Relaxed structures from a DFT study of the gas-phase abstraction WCl6 + GeH3 → WCl5 + GeH3Cl

They can include metastable forms and fragments. Learned potentials proposed many of the starting structures.

The products' complex (6 Cl, 1 Ge, 3 H and 1 W atoms, doublet), relaxed in ωB97X-D3(BJ):
11
pbc="F F F"
W 1.492 0.538 0.3
Cl 1.779 1.101 -1.872
Cl -0.36 1.96 0.379
Cl 2.8 2.069 1.266
Cl -0.024 -1.317 -0.841
Cl 0.7 -0.499 2.161
Cl 3.203 -0.991 0.164
Ge -2.123 -0.757 -0.43
H -2.187 -0.454 1.058
H -2.436 0.401 -1.366
H -2.842 -2.051 -0.82
